DFT results

formula	system	method	remark	isotropic hyperfine coupling constant of ⁶⁷Zn [MHz]	axial hyperfine parameter b(⁶⁷Zn) (where A∥ = a + 2b) [MHz]
wurtzite ZnO	interstitial N atom (N$_{\mathrm{i}}$), charge +2, spin 1/2, about Cs symmetry, nucleus: Zn with 3 O at 1.89 to 1.96 Å and 1 N at 1.97 Å, 1.97 Å from the atom with the most spin	r2SCAN on HSE06 geometries	this charge is never the stable one; the isotropic part lacks core polarization	-14.6	0.82